First-principles data

the reaction CC(O)CHC(C)O* → CHC(C)O* + CCO* on Rh(211) precovered with 5.6 O per nm², 1.07 nm² cell by harmonic transition-state theory on optB88-vdW//rev-vdW-DF2 (remark: the same calculation in rev-vdW-DF2 missed its lab check on clean surfaces' barriers; the layer rearranges into a higher form than its reference, and a lower one may exist; the search may have missed a lower arrangement of the layer) → log10 of the rate constant of the forward reaction in s⁻¹ at 200 °C 4.7, log10 of the rate constant of the forward reaction in s⁻¹ at 300 °C 6.3, log10 of the rate constant of the forward reaction in s⁻¹ at 400 °C 7.4, base-10 logarithm of the per-site reverse rate constant in s⁻¹ at 300 °C and unit coverages 3.0
amorphous SiOCN with 11% H (modelled as Si40O40N18C10H14), reaction Si-C + H2 → Si-H + H-C of one molecule with one Si-C bond, mean over 3 typical bonds by PBE0-D3(BJ) on r2SCAN+rVV10 geometries (remark: the same calculation in r2SCAN+rVV10 missed its lab check on reaction energies; the glass is a bond-switching model) → reaction energy relative to the gas-phase molecule and the pristine glass (negative = exothermic) 1.10 eV
orthorhombic PtSi (platinum monosilicide) (Pnma), W_Pt defect by DFT-r2SCAN (remark: not checked against measurements; the crystal distorts easily, so it may depend on the cell) → formation energy relative to the most stable W site in the extreme Pt-rich limit, where a native defect has zero formation energy 0.00 eV, formation energy relative to the most stable W site in the extreme Si-rich limit, where a native defect has zero formation energy 0.00 eV, E_f − E_f,min for W sites at mid-range chemical potentials 0.00 eV
bare (101̄0) surface of AlN, ordered monolayer of the thiol C8H18S (R-SH → RS* + H*, R = octyl, H* on a surface anion), surface density 2.59 molecules per nm², 2 in each cell by rev-vdW-DF2 → total number of gauche linkages in the tails 0 per cell, mean number of surface anchoring bonds 2 per molecule, mean bonding distance between sulfur in the molecule and aluminum in the surface 2.49 angstrom
a-In-Zn-O (cation ratio In:Zn = 1:1), O atom (neighbours Zn at 1.93 Å (which has 5 O), Zn at 1.94 Å (4 O), In at 2.17 Å (5 O), In at 2.30 Å (4 O); 3.43 Å from the defect) at an O vacancy (charge +1; the missing O was bonded to 2 In and 1 Zn; nearest metals In at 2.0 Å, Zn at 2.1 Å, In at 2.3 Å, In at 3.1 Å and Zn at 3.8 Å) by LAK on r2SCAN geometries (remark: a learned potential made the glass; it may ionize in a larger cell; this form is never the stable one in HSE06) → s contribution to the local spin moment in the PAW sphere 0.006 electrons, α minus β p-electron population in the atom's PAW sphere 0.046 electrons
bare Ru(0001) slab, reaction [C5H6O2]H* + HfCp(NMe2)3 → [C5H6O2]Hf(C5H5)(NMe2)2* + HNMe2 (HfCp(NMe2)3 = (cyclopentadienyl)tris(dimethylamido)hafnium) at a full inhibitor layer of acetylacetone (enol) (bound by Hacac → C5H7O2* + ½ H2; 2.5 per nm²), 10 Pa gas pressure, 1.57 nm² cell by transition-state theory on r2SCAN+rVV10 (remark: not checked against measurements; with estimated vibrations) → Ea(from adsorbed state, 250 °C) in the Arrhenius rate law 0.53 eV, log10 of the attempt frequency for reaction from the adsorbed state in s⁻¹ at 250 °C 8.4, log10(k/s⁻¹) from the adsorbed state at 250 °C 3.2, common logarithm of the rate coefficient for the reverse process (per second) at 250 °C 7.9, log10 of the reaction probability at 250 °C -7.1
Cl₂/graphene (one molecule, free-standing sheet, one C6 ring missing, 6 rim C replaced by O), in the physisorbed state by r2SCAN+rVV10 → maximum displacement d_max of any atom in the sheet 0.03 angstrom, net spin moment 0.00 μ_B
Ge (germanium), P_Ge defect, at the experimental lattice parameter, q = +1, point group Td by RPBE → mean P–Ge distance over 4 neighbors of the defect P atom in a 64-site cell with one k-point 2.419 angstrom
Si in place of one Ni atom 3.8 Å below the Si-terminated NiSi2(111) surface by RPBE on rescaled rev-vdW-DF2 geometries (remark: the same calculation in rev-vdW-DF2 missed its lab check on pure metals) → reaction energy for substituting Si for Ni, consuming solid Si and forming ferromagnetic solid Ni 2.81 eV
the gas-phase ion-pair formation e⁻ + Ru(CO)3(PF3) → Ru(CO)2(PF3)⁻ + CO⁺ + e⁻ by ωB97M-V//ωB97X-D3(BJ) (remark: not checked against measurements) → Eth (thermochemical, 0 K) 14.00 eV
polar orthorhombic Pca2₁ HfO₂ with a proton bound to O at the 180° domain wall on (100), tetragonal order retained and polar layers in registry across the DW, defect charge +1, site (0.25, 0.75, 0.25) of the nonpolar reference cell, O site coordination 3, 1 defect/51 Å² of DW by r2SCAN on r2SCAN+rVV10 geometries (remark: not checked against measurements; uncorrected for its images' field, which can attract the wall) → magnitude of ΔE between the domains on either side of the wall 0.006 eV
interstitial F at the Σ5 (310)[001] symmetric tilt grain boundary in fluorite CoSi2, solute concentration per unit boundary area: 1.12 nm⁻² by DFT-r2SCAN (remark: a lower structure may exist) → d_min(F-Si) 1.80 angstrom, Bader-analysis charge state of the fluorine solute (negative = electrons gained) -0.99 e, grain boundary expansion relative to the clean boundary, measured along the boundary normal 0.10 angstrom
amorphous SiO2 with 4.1 OH per nm², tetraisopropoxohafnium adsorbed on a full inhibitor layer of bis(dimethylamino)dimethylsilane (bound by SiMe2(NMe2)2 + H* → SiC4H12N* + C2H7N; 2.1 per nm²), less one molecule per cell,, 1.45 nm² cell by transition-state theory on HSE06-D3(BJ)//r2SCAN+rVV10 (remark: not checked against measurements; crowded by its periodic images; one patch of a glass that a learned potential made; the reference layer relaxed to a lower form; the slab has a lower form; with estimated vibrations) → Arrhenius activation energy for molecular desorption (250 °C) 1.20 eV, base-10 logarithm of the rate constant for desorption of the intact molecule in s⁻¹ at 150 °C 5.5, base-10 logarithm of the rate constant for desorption of the intact molecule in s⁻¹ at 250 °C 8.3, base-10 logarithm of the rate constant for desorption of the intact molecule in s⁻¹ at 350 °C 10.1
Si–N bond-breaking reaction between HF₂⁻ and a cluster mimicking silicon nitride (Si(OH)₃-N(SiH₃)₂) under aqueous conditions, 1 M etchant, 3 more waters treated explicitly, associative channel by ωB97M-V/SMD//B3LYP-D4 (remark: this method missed its lab check) → relative electronic energy of the product complex (separated reactants set to zero) -97.9 kJ mol⁻¹
Cl at the Σ11 (113)[11̄0] symmetric tilt grain boundary in bcc Mo, solute swapped for a Mo atom 1.4 Å from the plane of the boundary, one per 0.99 nm² of boundary area by DFT-r2SCAN (remark: this method missed its lab check; the solute relaxes over 1 Å off that site) → energy change on moving the solute from a substitutional site in bulk Mo to the segregation site -2.11 eV
a single Ag adatom on Ta(110) by transition-state theory on RPBE with r2SCAN+rVV10's prefactor (remark: the same calculation in r2SCAN+rVV10 missed its lab check on barriers) → rate constant k_hop(25 °C) per path, easiest direction 1.1e+08 s⁻¹, rate constant k_hop(100 °C) per path, easiest direction 6.7e+08 s⁻¹, rate constant k_hop(250 °C) per path, easiest direction 5.5e+09 s⁻¹, rate constant k_hop(400 °C) per path, easiest direction 1.7e+10 s⁻¹
the gas-phase reaction Hf(N(CH3)2)4 + Si(NH2)4 → Hf(NHSi(NH2)3)(N(CH3)2)3 + HN(CH3)2, second reactant: a molecular model of an amino group; surface modeled: silicon nitride by transition-state theory with Eckart tunneling on r2SCAN-D4//ωB97X-D3(BJ) (remark: not checked against measurements; another of the model's groups binds in the highest saddle, which may lie too low; overstated, as the saddle lies below the reactants) → log10(k∞/cm³ molecule⁻¹ s⁻¹) at 100 °C -13.1, log10(k∞/cm³ molecule⁻¹ s⁻¹) at 200 °C -13.8, log10(k∞/cm³ molecule⁻¹ s⁻¹) at 300 °C -14.2, log10(k∞/cm³ molecule⁻¹ s⁻¹) at 400 °C -14.5
amorphous HfO2 with 6.7 OH per nm², reaction [C6H6N]* + Ru(tmm)(CO)3 → [C6H6N]Ru(tmm)(CO)2* + CO (Ru(tmm)(CO)3 = tricarbonyl(trimethylenemethane)ruthenium) at a full inhibitor layer of aniline (bound by aniline + OH* → C6H6N* + H2O; 4.2 per nm²), less one molecule per cell,, 1.19 nm² cell, gas at 10 Pa by transition-state theory on r2SCAN+rVV10 (remark: not checked against measurements; from a constrained structure, not a true saddle; one patch of a glass that a learned potential made; with estimated vibrations) → log10 of the attempt frequency for reaction from the adsorbed state in s⁻¹ at 250 °C 13.2, log10(k/s⁻¹) from the adsorbed state at 250 °C -10.9
otherwise H-covered Si(001)-2×1, reaction SiH2CH3* + H* → SiH2* + CH4(g) (elimination from an adsorbed fragment; the group's CH3 leaves with the other site's H) at neighbouring atoms of two dimers in one row (Ge-SiH2CH3 and Ge-H), 2.36 nm² cell by ωB97M-V//r2SCAN+rVV10 with a CCSD(T) cluster correction (remark: not checked against measurements; the path's product lies well above the lowest) → reaction energy with products at infinite separation 2.33 eV, energy of reaction to the adsorbed products (desorption not included) 2.16 eV, energy required to desorb the gaseous product 0.17 eV
gas-phase electron-impact dissociative ionization ZrCl₂Br₂ + e⁻ → Br⁺ + ZrCl₂Br + 2e⁻ by ωB97M-V//ωB97X-D3(BJ) (remark: not checked against measurements) → Eth (thermochemical, 0 K) 15.79 eV
hexagonal Ti₅Si₃ (pentatitanium trisilicide) (P6₃/mcm), Co dissolved, chemical potentials bounded by the elemental phases or spontaneous vacancy formation, competing compounds not considered by RPBE on r2SCAN geometries (remark: the same calculation in r2SCAN missed its lab check) → equilibrium activation energy for diffusion by the Ti vacancy mechanism, relative to its most stable site (Ti-rich limit) 6.04 eV, Si-rich equilibrium activation enthalpy of diffusion via V_Ti, with its most stable site as the zero of energy 3.86 eV
interstitial C near the interface of SiO2 on the polar faces of 4H-SiC, 2.4 Å into the 4H-SiC from interface 2, the C face, (000-1), of 4H-SiC against SiO2, bonded to 2 C at charge +2, bonded to 2 C + 2 Si at charge -2, Fermi level at the VBM of 4H-SiC, against graphite by DFT-r2SCAN (remark: one site in one model; not checked against measurements) → ΔEf, charge state +2 1.39 eV, ΔEf, charge state +1 2.14 eV, ΔEf, charge state 0 3.19 eV, ΔEf, charge state -1 5.55 eV, ΔEf, charge state -2 8.41 eV
OH-covered Cu₂O(100) (5.6 bridging OH per nm²), a model for native Cu oxide, MoCl5 adsorbed on a full inhibitor layer of aniline (bound by aniline + OH* → C6H6N* + H2O; 4.2 per nm²), less one molecule per cell,, supercell area of 1.43 nm² by r2SCAN+rVV10 (remark: not checked against measurements; the adsorbed precursor is ionized, so this holds only at about one per cell) → E_ads of the molecule (negative = bound) -2.00 eV
MoF₆/anatase TiO₂(101) adsorption system with a bare substrate, coverage 0.86 per nm², reacted: split into MoF5 (on O and Ti) and F (on Ti), 1 Mo-F bond opened by r2SCAN+rVV10 (remark: not checked against measurements; other products may be lower) → energy of reactive adsorption from the gas phase, negative for exothermic adsorption -2.15 eV